DFT results

## cubic Nb2VW [Fm-3m]
PET-OMat-S (machine-learned potential) results
bulk modulus: 192 GPa

## tetragonal Mg4AuCu [I422]
DFT (PBEsol) results
bulk modulus: 65 GPa

## trigonal KNaZn2P2 [P-3m1]
PET-OMAD-S+D3(BJ) (machine-learned potential) results
bulk modulus: 42 GPa

## BaZn4La [F-43m]
HSE06 hybrid DFT results
bulk modulus: 42 GPa

## trigonal In2PSb [P3m1]
DFT (PBEsol) results
bulk modulus: 52 GPa

## cubic Y4As3N [Pm-3m]
DFT (PBEsol) results
bulk modulus: 92 GPa

## NiCu2Al [P4/mmm]
r2SCAN meta-GGA results
bulk modulus: 167 GPa

## triclinic Al4Te4BrClI2 [P1]
r²SCAN+D3(BJ) results
bulk modulus: 11 GPa

## rhombohedral Rb3LaBr6 [R-3]
SevenNet-0 (machine-learned potential) results
bulk modulus: 8 GPa

## orthorhombic LiInF4 [Cmmm]
DFT (PBEsol) results
bulk modulus: 59 GPa

## orthorhombic LuRu2RhB2 [Cmmm]
PET-OMat-S (machine-learned potential) results
bulk modulus: 217 GPa

## GaAlB2N4 [R3m]
DFT (PBEsol) results
bulk modulus: 252 GPa

## Pd7Co [Fm-3m]
MACE-MPA-0 (machine-learned potential) results
bulk modulus: 152 GPa

## orthorhombic MnCo4Cd2In [Pmmm]
SevenNet-l3i5 (machine-learned potential) results
remark: doubtful: it relaxed to a cell whose proportions differ from the given one's by over 8%
bulk modulus: 120 GPa

## rhombohedral Hf2GaAl3 [R-3m]
PET-OMAD-S (machine-learned potential) results
bulk modulus: 115 GPa

## Pb5Se4Te [R-3m]
DFT (PBEsol) results
bulk modulus: 52 GPa

## orthorhombic TaAgAl [Imma]
DFT (PBEsol) results
bulk modulus: 170 GPa

## cubic CaLaAuZn [F-43m]
vdW-DF-cx results
bulk modulus: 59 GPa

## rhombohedral Ta2V3Fe [R-3m]
DFT (PBEsol) results
bulk modulus: 231 GPa

## tetragonal WCu4 [I4/mmm]
PET-MAD-S 1.6 (machine-learned potential) results
bulk modulus: 168 GPa

## tetragonal MoNiAl2 [P4/mmm]
DFT (PBEsol) results
bulk modulus: 178 GPa

## monoclinic PdAs2 [C2/c]
PET-OMAD-S (machine-learned potential) results
bulk modulus: 80 GPa

## hexagonal Ti2Ga [P6_3/mmc]
r2SCAN meta-GGA results
bulk modulus: 130 GPa

## rhombohedral Cd3Zn2S4Te [R3m]
Stillinger-Weber (force field) results
bulk modulus: 76 GPa

## orthorhombic RuPtAgAl3 [Amm2]
PET-MAD-S 1.6 (machine-learned potential) results
bulk modulus: 155 GPa

## Cu2InBSe4 [I-4]
DFT (PBEsol) results
bulk modulus: 78 GPa

## monoclinic In3Al2GaSb6 [C2/m]
PET-OMat-S (machine-learned potential) results
bulk modulus: 49 GPa

## ZnGaAlSeTe3 [P1]
HSE12 results
bulk modulus: 35 GPa

## RbCuTe [P63/mmc]
DFT (PBEsol) results
bulk modulus: 33 GPa

## tetragonal CsNa2SbO4 [I-42m]
DFT (PBEsol) results
bulk modulus: 39 GPa

## tetragonal Si5Sn [I-4m2]
vdW-DF3-opt2 results
bulk modulus: 78 GPa

## cubic LiYPdSi [F-43m]
DFT (PBEsol) results
bulk modulus: 104 GPa